r2SCAN predicts that a (100)-oriented Be$_2$Si$_2$As$_3$P surface in No. 5 (terminated by half a plane of As over BeSi) has an energy separation of unfilled surface states below the conduction-band bottom of 0.55 eV and a scalar surface stress ½ Tr f (positive if tensile) of 1.2 N/m.

r2SCAN+rVV10 predicts that a (110)-oriented MgGeSb$_2$ surface in No. 122 (terminated by Sb over MgGe) has an energy separation of unfilled surface states below the conduction-band bottom of 0.41 eV and a scalar surface stress ½ Tr f (positive if tensile) of 0.7 N/m.